First-principles data

PBE0-D3(BJ)//ωB97X-D3(BJ) predicts that the dissociative attachment of a free electron to CrO₂F (gas phase, products CrOF⁻ and O) (remark: not checked against measurements; the double hybrid and the other functionals disagree) has a thermochemical threshold energy at 0 K of 2.67 eV.
ωB97M-V//ωB97X-D3(BJ) predicts that the gas-phase dissociative electron attachment e⁻ + Si(OMe)2(OEt) → Si(OMe)(OEt)⁻ + OCH3 (remark: not checked against measurements) has a thermochemical threshold energy at 0 K of 2.92 eV.
B2GP-PLYP-D3(BJ)//ωB97X-D3(BJ) predicts that the dissociative attachment of a free electron to ZnFI (gas phase, products ZnI⁻ and F) (remark: not checked against measurements) has a thermochemical threshold energy at 0 K of 2.78 eV.
r2SCAN-D4//ωB97X-D3(BJ) predicts that the gas-phase dissociative electron attachment e⁻ + AlFI2 → AlFI⁻ + I (remark: not checked against measurements) has a thermochemical threshold energy at 0 K of 1.13 eV.
PBE0-D3(BJ)//ωB97X-D3(BJ) gives the gas-phase dissociative ionization e⁻ + EtSH → CH3CHSH⁺ + H + 2 e⁻ (parent molecule: ethanethiol) (remark: not checked against measurements) a thermochemical threshold energy at 0 K of 10.76 eV.
CCSD(T)//ωB97X-D3(BJ) gives the gas-phase ion-pair formation e⁻ + As(OMe)2 → As(OMe)⁻ + OCH3⁺ (rearranged) + e⁻ (remark: not checked against measurements) a thermochemical threshold energy at 0 K of 9.33 eV.
r2SCAN-D4//ωB97X-D3(BJ) predicts that the gas-phase dissociative electron attachment e⁻ + GeMe3(tBu) → GeMe3⁻ + tBu (remark: not checked against measurements) has a thermochemical threshold energy at 0 K of 1.60 eV.
B2GP-PLYP-D3(BJ)//ωB97X-D3(BJ) gives the gas-phase dissociative electron attachment e⁻ + AlCl3(NH3) → AlCl2(NH3)⁻ (as loosely held pieces) + Cl (remark: not checked against measurements) a thermochemical threshold energy at 0 K of 3.99 eV.
CCSD(T)//ωB97X-D3(BJ) gives the gas-phase dissociative electron attachment e⁻ + TeO(OH)2 → TeO(OH)⁻ + OH (remark: not checked against measurements) a thermochemical threshold energy at 0 K of 1.57 eV.
B2GP-PLYP-D3(BJ)//ωB97X-D3(BJ) predicts that the gas-phase EI fragmentation pathway GeBrI₃ + e⁻ → GeI₃ + Br⁺ + 2e⁻ (remark: not checked against measurements) has a thermochemical threshold energy at 0 K of 14.60 eV.
PBE0-D3(BJ)//ωB97X-D3(BJ) gives the gas-phase dissociative ionization e⁻ + SiF3(NHtBu) → SiF2(NHtBu)⁺ + F + 2 e⁻ (remark: not checked against measurements) a thermochemical threshold energy at 0 K of 13.85 eV.
r2SCAN-D4//ωB97X-D3(BJ) predicts that the gas-phase ion-pair formation e⁻ + RhCp(CO)(py) → RhCp(CO)⁻ + pyridine⁺ + e⁻ (py: pyridine) (remark: not checked against measurements) has a thermochemical threshold energy at 0 K of 8.80 eV.
PBE0-D3(BJ)//ωB97X-D3(BJ) predicts that the gas-phase dissociative electron attachment e⁻ + ZnF(NH2) → ZnF⁻ + NH2 (remark: not checked against measurements) has a thermochemical threshold energy at 0 K of 1.51 eV.
PBE0-D3(BJ)//ωB97X-D3(BJ) gives the gas-phase dissociative ionization e⁻ + AlMe2(OPh) → AlMe2 + OPh⁺ + 2 e⁻ (remark: not checked against measurements) a thermochemical threshold energy at 0 K of 12.85 eV.
PBE0-D3(BJ)//ωB97X-D3(BJ) gives the reaction ScF₃(g) + e⁻ → ScF₂⁺(g) + F⁻(g) + e⁻ (remark: not checked against measurements) a thermochemical threshold energy at 0 K of 10.44 eV.
B2GP-PLYP-D3(BJ)//ωB97X-D3(BJ) predicts that the reaction SnCl₃I(g) + e⁻ → SnCl₂I⁺(g) + Cl⁻(g) + e⁻ (remark: not checked against measurements) has a thermochemical threshold energy at 0 K of 8.18 eV.
CCSD(T)//ωB97X-D3(BJ) gives the gas-phase dissociative electron attachment e⁻ + TiF2Cl2 → TiFCl2 + F⁻ (remark: not checked against measurements; some of this molecule's thresholds have a large triples correction) a thermochemical threshold energy at 0 K of 2.26 eV.
r2SCAN-D4//ωB97X-D3(BJ) predicts that the dissociative attachment of a free electron to PdBr₂ (gas phase, products PdBr⁻ and Br) (remark: not checked against measurements) has a thermochemical threshold energy at 0 K of 0.07 eV.
PBE0-D3(BJ)//ωB97X-D3(BJ) predicts that the gas-phase ion-pair formation e⁻ + GeH3(vinyl) → GeH3⁻ + C2H3⁺ + e⁻ (remark: not checked against measurements) has a thermochemical threshold energy at 0 K of 10.67 eV.
B2GP-PLYP-D3(BJ)//ωB97X-D3(BJ) predicts that the gas-phase dissociative ionization e⁻ + HfCl(OMe)3 → HfCl(OMe)2⁺ + OCH3 + 2 e⁻ (remark: not checked against measurements) has a thermochemical threshold energy at 0 K of 11.70 eV.
PBE0-D3(BJ)//ωB97X-D3(BJ) predicts that the gas-phase dissociative ionization e⁻ + MoCpCl(CO) → MoCpCl⁺ + CO + 2 e⁻ (remark: not checked against measurements) has a thermochemical threshold energy at 0 K of 8.06 eV.
ωB97M-V//ωB97X-D3(BJ) gives the gas-phase ion-pair formation e⁻ + GaMe(OSiH3) → GaMe⁺ + SiH3O⁻ + e⁻ (remark: not checked against measurements) a thermochemical threshold energy at 0 K of 7.70 eV.
ωB97M-V//ωB97X-D3(BJ) gives the reaction RhH(OAc)₂(g) + e⁻ → Rh(OAc)₂⁺(g) + H⁻(g) + e⁻ (remark: not checked against measurements; a ground state's spin is unsure) a thermochemical threshold energy at 0 K of 10.40 eV.
PBE0-D3(BJ)//ωB97X-D3(BJ) predicts that electron-impact cracking of FeOCl₂ gas to FeOCl⁺ + Cl + 2e⁻ (remark: not checked against measurements) has a thermochemical threshold energy at 0 K of 12.69 eV.
r2SCAN-D4//ωB97X-D3(BJ) gives the gas-phase dissociative electron attachment e⁻ + GeCpCl3 → GeCpCl2⁻ (rearranged) + Cl (remark: not checked against measurements) a thermochemical threshold energy at 0 K of 0.47 eV.
ωB97M-V//ωB97X-D3(BJ) predicts that the gas-phase dissociative electron attachment e⁻ + Pt(MeCp)Me2 → PtMe2⁻ + MeCp (remark: not checked against measurements) has a thermochemical threshold energy at 0 K of 1.40 eV.
CCSD(T)//ωB97X-D3(BJ) gives the dissociation of gas-phase NBr₂ on electron capture into neutral Br and a loose fragment complex of overall formula NBr⁻ (remark: not checked against measurements) a thermochemical threshold energy at 0 K of 0.20 eV.
PBE0-D3(BJ)//ωB97X-D3(BJ) predicts that the gas-phase dissociative ionization e⁻ + AsHBr → AsH + Br⁺ + 2 e⁻ (remark: not checked against measurements) has a thermochemical threshold energy at 0 K of 14.44 eV.
CCSD(T)//ωB97X-D3(BJ) gives the gas-phase dissociative electron attachment e⁻ + SiBr(NMe2) → Si(NMe2) + Br⁻ (remark: not checked against measurements) a thermochemical threshold energy at 0 K of 0.50 eV.
B2GP-PLYP-D3(BJ)//ωB97X-D3(BJ) predicts that the gas-phase ion-pair formation e⁻ + Co(C2Me2)(CO)(NO) → Co(CO)(NO)⁻ + MeC≡CMe⁺ + e⁻ (C2Me2: 2-butyne) (remark: not checked against measurements) has a thermochemical threshold energy at 0 K of 9.62 eV.
PBE0-D3(BJ)//ωB97X-D3(BJ) gives the gas-phase dissociative electron attachment e⁻ + Ru(CO)4(N2) → Ru(CO)3(N2)⁻ + CO (remark: not checked against measurements) a thermochemical threshold energy at 0 K of -0.38 eV.
CCSD(T)//ωB97X-D3(BJ) gives the gas-phase dissociative ionization e⁻ + SiH2(NMe2)2 → SiH2(NMe2)⁺ + NMe2 + 2 e⁻ (remark: not checked against measurements) a thermochemical threshold energy at 0 K of 10.24 eV.